Calculated properties

pseudobrookite TiFe₂O₅ by r2SCAN+U → formation energy -2.27 eV per atom; vs observed: formation enthalpy = -1753.5 kJ/mol, or -2.2717 eV/atom (pseudobrookite, 298 K)
rhombohedral Al₂Ni₄MnGe (0001) surface in R3̄m, No. 166 by r2SCAN meta-GGA → surface energy 1.49 J/m²